BLYP run on Cs4H4S2TeSe in Cm (remark: doubtful: it includes the strain energy of another functional's geometry) finished: mixing energy relative to Cs2H2SSe and Cs2H2STe in the Pm structure = 1.207 meV per atom